the gas-phase reaction HfCp2(OMe)2 → HfCp2(OMe) + OMe was studied in ωB97M-V//PBE0-D3(BJ) (remark: not checked against measurements), where its reaction enthalpy for bond cleavage at 298 K equals 414.2 kJ/mol, its Gibbs free energy change of the reaction at 298 K and 1 bar equals 362 kJ/mol, its Gibbs free energy change of the reaction at 500 K and 1 bar equals 326 kJ/mol and its Gibbs free energy change of the reaction at 700 K and 1 bar equals 290 kJ/mol.

Within ωB97M-V//PBE0-D3(BJ), the gas-phase reaction Ru(C2Me2)(CO)4 → Ru(C2Me2)(CO)3 + CO (C2Me2: 2-butyne) (remark: this method missed its lab check) is found to have a reaction enthalpy for bond cleavage at 298 K of 87.1 kJ/mol, a Gibbs free energy change of the reaction at 298 K and 1 bar of 39 kJ/mol, a Gibbs free energy change of the reaction at 500 K and 1 bar of 7 kJ/mol and a Gibbs free energy change of the reaction at 700 K and 1 bar of -24 kJ/mol.

the gas-phase reaction Cr(C6H6)(CO)3 → Cr(CO)3 + C6H6 was studied in CCSD(T)//PBE0-D3(BJ) (remark: not checked against measurements; a ground state's spin is unsure; the program warned about an electronic state), where its reaction enthalpy for bond cleavage at 298 K equals 358.6 kJ/mol.

Within ωB97M(2)//PBE0-D3(BJ), the gas-phase reaction AlHMe2 → AlMe2 + H (remark: not checked against measurements) is found to have a reaction enthalpy for bond cleavage at 298 K of 358.3 kJ/mol.

Within r2SCAN-D4//PBE0-D3(BJ), the gas-phase reaction Rh(CO)3 → Rh(CO)2 + CO (remark: not checked against measurements) is found to have a reaction enthalpy for bond cleavage at 298 K of 154.8 kJ/mol.

Within r2SCAN-D4//PBE0-D3(BJ), the gas-phase reaction Ir(hfac)(cod) → Ir(cod) + hfac (cod: 1,5-cyclooctadiene, hfac: hexafluoroacetylacetonato) (remark: not checked against measurements) is found to have a reaction enthalpy for bond cleavage at 298 K of 523.9 kJ/mol.

Within CCSD(T)//PBE0-D3(BJ), the gas-phase reaction ZnF → Zn + F is found to have a reaction enthalpy for bond cleavage at 298 K of 282.9 kJ/mol.

Within ωB97M-V//PBE0-D3(BJ), the gas-phase reaction BH2(NHtBu) → BH2 + NHtBu (remark: not checked against measurements) is found to have a reaction enthalpy for bond cleavage at 298 K of 578.4 kJ/mol, a Gibbs free energy change of the reaction at 298 K and 1 bar of 525 kJ/mol, a Gibbs free energy change of the reaction at 500 K and 1 bar of 488 kJ/mol and a Gibbs free energy change of the reaction at 700 K and 1 bar of 450 kJ/mol.

Within PBE0-D3(BJ), the gas-phase reaction BHMe2 → BMe2 + H (remark: not checked against measurements) is found to have a reaction enthalpy for bond cleavage at 298 K of 414.7 kJ/mol and a reaction entropy at 298 K and 1 bar of 117 J/(mol K).

Within CCSD(T)//PBE0-D3(BJ), the gas-phase reaction TiCpMe3 → TiCpMe2 + Me is found to have a reaction enthalpy for bond cleavage at 298 K of 242.3 kJ/mol.

Within ωB97M-V//PBE0-D3(BJ) in PySCF, the gas-phase reaction Cu(nacnac)(PF3) → Cu(nacnac) + PF3 (nacnac: N,N'-dimethyl-2,4-pentanediiminato) (remark: this method missed its lab check) is found to have a reaction enthalpy for bond cleavage at 298 K of 105.1 kJ/mol.

the gas-phase reaction SnI2 → SnI + I was studied in r2SCAN-D4//PBE0-D3(BJ) (remark: spin-orbit coupling is treated only roughly), where its reaction enthalpy for bond cleavage at 298 K equals 255.4 kJ/mol.

Within ωB97M(2)//PBE0-D3(BJ), the gas-phase reaction Ti(MeCp)I3 → Ti(MeCp)I2 + I is found to have a reaction enthalpy for bond cleavage at 298 K of 241.5 kJ/mol.

Within PBE0-D3(BJ), the gas-phase reaction SnF4(C2H4) → SnF4 + C2H4 (remark: not checked against measurements; a ligand is only loosely held) is found to have a reaction enthalpy for bond cleavage at 298 K of 33.7 kJ/mol and a reaction entropy at 298 K and 1 bar of 121 J/(mol K).

the gas-phase reaction PbH3 → PbH2 + H was studied in ωB97M(2)//PBE0-D3(BJ), where its reaction enthalpy for bond cleavage at 298 K equals 134.9 kJ/mol.

Within ωB97M-V//PBE0-D3(BJ), the gas-phase reaction CuCl(thf) → CuCl + THF (thf: tetrahydrofuran) (remark: this method missed its lab check; unsure, as CCSD(T) disagrees) is found to have a reaction enthalpy for bond cleavage at 298 K of 130.9 kJ/mol, a Gibbs free energy change of the reaction at 298 K and 1 bar of 89 kJ/mol, a Gibbs free energy change of the reaction at 500 K and 1 bar of 59 kJ/mol and a Gibbs free energy change of the reaction at 700 K and 1 bar of 30 kJ/mol.

the gas-phase reaction Zr(NMe2)4(py) → Zr(NMe2)4 + pyridine (py: pyridine) was studied in ωB97M-V//PBE0-D3(BJ) (remark: not checked against measurements), where its reaction enthalpy for bond cleavage at 298 K equals 60.5 kJ/mol, its Gibbs free energy change of the reaction at 298 K and 1 bar equals 7 kJ/mol, its Gibbs free energy change of the reaction at 500 K and 1 bar equals -31 kJ/mol and its Gibbs free energy change of the reaction at 700 K and 1 bar equals -68 kJ/mol.

the gas-phase reaction NiCl2(tmeda) → NiCl2 + tmeda (tmeda: tetramethylethylenediamine) was studied in CCSD(T)//PBE0-D3(BJ) (remark: not checked against measurements; the program warned about an electronic state), where its reaction enthalpy for bond cleavage at 298 K equals 273.7 kJ/mol.

Within CCSD(T)//PBE0-D3(BJ), the gas-phase reaction Si(SiCl3)(NMe2)3 → Si(NMe2)3 + SiCl3 is found to have a reaction enthalpy for bond cleavage at 298 K of 351.9 kJ/mol.

the gas-phase reaction BMe3(PMe3) → BMe3 + PMe3 was studied in ωB97M-V//PBE0-D3(BJ) in PySCF (remark: this method missed its lab check), where its reaction enthalpy for bond cleavage at 298 K equals 68.1 kJ/mol.

Within ωB97M-V//PBE0-D3(BJ), the gas-phase reaction IrCp(CO)(NCMe) → IrCp(NCMe) + CO (NCMe: acetonitrile) (remark: not checked against measurements) is found to have a reaction enthalpy for bond cleavage at 298 K of 254.9 kJ/mol, a Gibbs free energy change of the reaction at 298 K and 1 bar of 204 kJ/mol, a Gibbs free energy change of the reaction at 500 K and 1 bar of 168 kJ/mol and a Gibbs free energy change of the reaction at 700 K and 1 bar of 133 kJ/mol.

the gas-phase reaction Co(acac)(CO)2 → Co(acac)(CO) + CO (acac: acetylacetonato) was studied in PBE0-D3(BJ) (remark: this method missed its lab check; a ground state's spin is unsure), where its reaction enthalpy for bond cleavage at 298 K equals 91.0 kJ/mol and its reaction entropy at 298 K and 1 bar equals 141 J/(mol K).

Within CCSD(T)//PBE0-D3(BJ), the gas-phase reaction NF2Cl → NF2 + Cl (remark: not checked against measurements) is found to have a reaction enthalpy for bond cleavage at 298 K of 144.1 kJ/mol.

the gas-phase reaction Ru(iPr-amd)2(CO)2 → Ru(iPr-amd)2(CO) + CO (iPr-amd: N,N'-diisopropylacetamidinato) was studied in PBE0-D3(BJ) (remark: this method missed its lab check), where its reaction enthalpy for bond cleavage at 298 K equals 208.9 kJ/mol and its reaction entropy at 298 K and 1 bar equals 179 J/(mol K).

Within ωB97M-V//PBE0-D3(BJ), the gas-phase reaction Mo(EtCp)(CO)2(NO) → Mo(CO)2(NO) + EtCp (remark: not checked against measurements; unsure, as CCSD(T) disagrees) is found to have a reaction enthalpy for bond cleavage at 298 K of 498.5 kJ/mol, a Gibbs free energy change of the reaction at 298 K and 1 bar of 434 kJ/mol, a Gibbs free energy change of the reaction at 500 K and 1 bar of 388 kJ/mol and a Gibbs free energy change of the reaction at 700 K and 1 bar of 342 kJ/mol.

Within CCSD(T)//PBE0-D3(BJ), the gas-phase reaction InCpMe2 → InCpMe + Me (remark: not checked against measurements) is found to have a reaction enthalpy for bond cleavage at 298 K of 245.0 kJ/mol.

the gas-phase reaction TiCl3(OSiMe3) → TiCl3 + OSiMe3 was studied in r2SCAN-D4//PBE0-D3(BJ) (remark: not checked against measurements), where its reaction enthalpy for bond cleavage at 298 K equals 476.4 kJ/mol.

Within CCSD(T)//PBE0-D3(BJ), the gas-phase reaction AuF → Au + F (remark: not checked against measurements) is found to have a reaction enthalpy for bond cleavage at 298 K of 288.8 kJ/mol.

the gas-phase reaction GaCl3(SMe2) → GaCl3 + Me2S was studied in ωB97M(2)//PBE0-D3(BJ) (remark: this method missed its lab check), where its reaction enthalpy for bond cleavage at 298 K equals 111.7 kJ/mol.

the gas-phase reaction Ge(CF3)Cl3 → Ge(CF3)Cl2 + Cl was studied in CCSD(T)//PBE0-D3(BJ), where its reaction enthalpy for bond cleavage at 298 K equals 382.4 kJ/mol.

the gas-phase reaction Rh(thd)(C2H4)2 → Rh(C2H4)2 + thd (thd: 2,2,6,6-tetramethyl-3,5-heptanedionato) was studied in ωB97M-V//PBE0-D3(BJ) (remark: not checked against measurements), where its reaction enthalpy for bond cleavage at 298 K equals 362.9 kJ/mol, its Gibbs free energy change of the reaction at 298 K and 1 bar equals 291 kJ/mol, its Gibbs free energy change of the reaction at 500 K and 1 bar equals 242 kJ/mol and its Gibbs free energy change of the reaction at 700 K and 1 bar equals 192 kJ/mol.

Within CCSD(T)//PBE0-D3(BJ), the gas-phase reaction InMe2(OSiH3) → InMe2 + OSiH3 (remark: not checked against measurements) is found to have a reaction enthalpy for bond cleavage at 298 K of 426.6 kJ/mol.